First-principles data

According to DFT (PBEsol), the band of the Hf-N stretch of N bonded to two C and Hf (mixed with the rock of CH3 bonded to N; the higher in wavenumber of 2 such; one mode per cell) at the reacting site after the step Hf(NMe2)4 → Hf(NMe2)3* + NMe2* on p(2×2)-O on Ru(0001) at a quarter monolayer in hcp hollows (1.0 nm² surface cell) (remark: such values missed their lab check in r2SCAN+rVV10; the product may have lower forms) has a harmonic wavenumber of 521 cm-1.

At the r²SCAN + one-dimensional multiphonon theory with HSE06 coupling level, the O-H pair (O_N–H_i) in beta-N4Si3 in P63/m, hexagonal (3-coordinate N site, mean N–Si bond length 1.73 Å, spin-only moments 0 μB (charge +2) and 1 μB (charge +1)) (remark: one charge is never the lowest (negative U); the pair isn't bound at some charges; the carrier changes its orbital on the way; from an extrapolated curve; near or past the s-wave limit, so it only shows fast capture; such values missed their lab check badly, and real capture can be far faster) shows a direct multiphonon capture cross-section at 300 K (electron capture at charge +2) of 6.5e-14 cm².